Crystal & Theory & Thermal trap depth (1st electron) [eV] & Structural relaxation energy associated with the first electron [eV] & Correlation energy (U) [eV] \\
\hline
HfO₂ at Δμ(O) = −2 eV with an atom missing from a fourfold-coordinated site adjacent to magnesium & HSE06 & 1.68 & 1.27 & 0.417 \\